Calculated properties

* NiPtTe2 (R3m): LDA elastic constant C13 52.14 GPa, elastic constant C33 75.16 GPa, elastic constant C44 28.65 GPa
* Na3Cl2Br (P-6m2): GGA-PBEsol elastic constant C13 11.73 GPa, elastic constant C33 55.42 GPa, elastic constant C44 7.42 GPa
* WPbO4 (I41/amd): r²SCAN elastic constant C13 51.53 GPa, elastic constant C33 141.7 GPa, elastic constant C44 14.58 GPa, Poisson's ratio (Hill average) 0.392, longitudinal speed of sound in a polycrystal 3.578 km/s, transverse speed of sound in a polycrystal 1.506 km/s
* Zr2HfPb3O9 (P3m1): GGA-PBEsol elastic constant C13 86.33 GPa, elastic constant C33 190.3 GPa, elastic constant C44 48.39 GPa, Poisson's ratio (Hill average) 0.311, longitudinal speed of sound in a polycrystal 4.962 km/s, transverse speed of sound in a polycrystal 2.597 km/s
* ScGa3O6 (R3), keeping the Ga3AlO6 lattice: GGA-PBE elastic constant C13 182.3 GPa, elastic constant C33 351.7 GPa, elastic constant C44 92.92 GPa, Poisson's ratio (Hill average) 0.340, longitudinal speed of sound in a polycrystal 8.059 km/s, transverse speed of sound in a polycrystal 3.971 km/s
* ordered GaP0.8As0.2 (I-4): GGA-PBEsol elastic constant C13 57.82 GPa, elastic constant C33 129.4 GPa, elastic constant C44 64.76 GPa, Poisson's ratio (Hill average) 0.241, Vickers hardness (empirical estimate) 7.708 GPa, longitudinal speed of sound in a polycrystal 5.823 km/s
* Y2STe2 (P-6m2): GGA-PBE elastic constant C13 12.24 GPa, elastic constant C33 120.7 GPa, elastic constant C44 11.26 GPa, Poisson's ratio (Hill average) 0.348, longitudinal speed of sound in a polycrystal 3.902 km/s, transverse speed of sound in a polycrystal 1.885 km/s
* AlZn2Zr (P4/mmm): GGA-PBE elastic constant C13 60.66 GPa, elastic constant C33 165.3 GPa, elastic constant C44 75.15 GPa, Poisson's ratio (Hill average) 0.222, longitudinal speed of sound in a polycrystal 5.552 km/s, transverse speed of sound in a polycrystal 3.319 km/s
* CuNb (P4/mmm): GGA-PBE elastic constant C13 129.0 GPa, elastic constant C33 226.6 GPa, elastic constant C44 102.1 GPa, Poisson's ratio (Hill average) 0.352, longitudinal speed of sound in a polycrystal 5.207 km/s, transverse speed of sound in a polycrystal 2.490 km/s
* Ga2Y (P6/mmm): GGA-PBE elastic constant C13 42.93 GPa, elastic constant C33 82.51 GPa, elastic constant C44 53.72 GPa, Poisson's ratio (Hill average) 0.218, longitudinal speed of sound in a polycrystal 4.836 km/s, transverse speed of sound in a polycrystal 2.905 km/s
* Al2AsSb (R3m): revPBE+D3(BJ) elastic constant C13 34.01 GPa, elastic constant C33 130.4 GPa, elastic constant C44 31.70 GPa
* MgCdHgSe3 (P3m1): r²SCAN elastic constant C13 34.76 GPa, elastic constant C33 79.23 GPa, elastic constant C44 13.23 GPa, Poisson's ratio (Hill average) 0.362, longitudinal speed of sound in a polycrystal 3.538 km/s, transverse speed of sound in a polycrystal 1.648 km/s
* WC-type MoN (P-6m2): r²SCAN elastic constant C13 240.4 GPa, elastic constant C33 750.4 GPa, elastic constant C44 126.5 GPa, Poisson's ratio (Hill average) 0.292, longitudinal speed of sound in a polycrystal 8.191 km/s, transverse speed of sound in a polycrystal 4.438 km/s
* ordered Sc0.75Al0.25N (R-3m): r²SCAN elastic constant C13 93.12 GPa, elastic constant C33 491.8 GPa, elastic constant C44 150.3 GPa, Poisson's ratio (Hill average) 0.213, longitudinal speed of sound in a polycrystal 10.10 km/s, transverse speed of sound in a polycrystal 6.098 km/s
* ordered Sn0.5Ge0.5S (R3m): rev-vdW-DF2 elastic constant C13 29.42 GPa, elastic constant C33 43.02 GPa, elastic constant C44 28.46 GPa, Poisson's ratio (Hill average) 0.281, longitudinal speed of sound in a polycrystal 3.914 km/s, transverse speed of sound in a polycrystal 2.161 km/s
* PbGeSTe (R3m): GGA-PBEsol elastic constant C13 27.26 GPa, elastic constant C33 54.34 GPa, elastic constant C44 26.85 GPa, Poisson's ratio (Hill average) 0.253, longitudinal speed of sound in a polycrystal 3.331 km/s, transverse speed of sound in a polycrystal 1.915 km/s
* ordered Hg0.5Mg0.5S (P63mc): GGA-PBEsol elastic constant C13 41.33 GPa, elastic constant C33 92.58 GPa, elastic constant C44 13.37 GPa, Poisson's ratio (Hill average) 0.373, longitudinal speed of sound in a polycrystal 4.008 km/s, transverse speed of sound in a polycrystal 1.801 km/s
* SnZnS3 (P3m1), initial symmetry P3m1: PBE+D3(BJ) elastic constant C13 7.40 GPa, elastic constant C33 28.36 GPa, elastic constant C44 7.14 GPa
* Al2PAs (R3m): GGA-PBE elastic constant C13 35.85 GPa, elastic constant C33 150.6 GPa, elastic constant C44 39.25 GPa
* Zn2BeS2Se (P3m1): GGA-PBEsol elastic constant C13 45.32 GPa, elastic constant C33 156.6 GPa, elastic constant C44 33.24 GPa, Poisson's ratio (Hill average) 0.294, longitudinal speed of sound in a polycrystal 5.483 km/s, transverse speed of sound in a polycrystal 2.963 km/s
* WMoS2Se2 (P-6m2): GFN1-xTB (tight binding) (remark: doubtful: it relaxed to a cell whose proportions differ from the given one's by over 8%) elastic constant C13 10.72 GPa, elastic constant C33 90.43 GPa, elastic constant C44 11.96 GPa
* 1T-PtTe2: rev-vdW-DF2 elastic constant C13 37.97 GPa, elastic constant C33 60.16 GPa, elastic constant C44 33.67 GPa, Poisson's ratio (Hill average) 0.262
* RbCs2I3 (I4/mmm): GGA-PBEsol elastic constant C13 2.66 GPa, elastic constant C33 25.63 GPa, elastic constant C44 2.26 GPa
* ordered In0.5Ga0.5S (P-3m1): PBE+D3(BJ) elastic constant C13 11.39 GPa, elastic constant C33 38.36 GPa, elastic constant C44 9.82 GPa, Poisson's ratio (Hill average) 0.256